formula  case  theory  remark  result
amorphous HfO<sub>2</sub> at an OH density of 6.7 per nm² on which Ru(dmpd)2 has reacted with a surface O-H* to give O-Ru(dmpd)* and Hdmpd  reaction Ru(dmpd)* + H2 → RuH(dmpd)* + H* (with that H on an atom that held the fragment), A = 1.19 nm² per cell  HSE06-D3(BJ)//r2SCAN+rVV10  not checked against measurements; one patch of a glass that a learned potential made; the precursor's own reaction is doubtful  activation barrier (from the adsorbed state) 0.85 eV; transition-state energy (relative to the separated reactants) 0.48 eV
bare W(110) surface  H2 adsorbed on a full inhibitor layer of (dimethylamino)trimethylsilane (bound by SiMe3(NMe2) → SiC5H14N* + ½ H2; 2.0 per nm²), A = 1.48 nm² per cell  RPBE//r2SCAN+rVV10  r2SCAN+rVV10 missed its lab check on layers' densities and losses  molecular adsorption energy (negative if bound) 0.04 eV